La2PdCu3As4 (space group C222), Li substituting for Cu (4-fold site), 1 in 9 by r2SCAN+SOC (remark: doubtful: it includes the strain energy of another functional's geometry) => substitution energy -1.19 eV